B-terminated W2B (001)/Au (001) interface by r2SCAN+rVV10 => work of separation 2.77 J/m², work of adhesion (at most twice the metal's surface energy) 2.77 J/m², contact angle 9 degrees, spacing 1.63 Å
Na2Se (111) deposited on PbS (111) by r2SCAN+rVV10 => work of separation 0.57 J/m², shortest distance across 2.77 Å, interface dipole -0.66 eV
Nb3Te (110) deposited on MgSc2S4 (110) by r2SCAN+rVV10 (remark: this method failed a lab check: work of separation) => work of separation 2.22 J/m²
LaScO3 (001)/Pb (111) interface by r2SCAN+rVV10 (remark: this method failed a lab check: a work of adhesion's change between two substrates) => work of separation 0.58 J/m², work of adhesion (at most twice the metal's surface energy) 0.58 J/m², contact angle 76 degrees
CoPt (100) deposited on cubic ZrO2 (110) by r2SCAN+rVV10 (remark: this method failed a lab check: work of separation) => work of separation 2.26 J/m²
Sb2Se3 (100) deposited on KMnF3 (110) by r2SCAN+rVV10 => work of separation 0.39 J/m², shortest distance across 2.72 Å, interface dipole -0.25 eV
Pd (100) deposited on ZrS (001) by r2SCAN+rVV10 => work of separation 2.30 J/m², shortest distance across 2.29 Å, contact potential 1.89 eV
Nb (100) deposited on AlGaN2 (010) [wurtzite (10-10)] by r2SCAN+rVV10 (remark: this method failed a lab check: work of separation) => work of separation 3.05 J/m²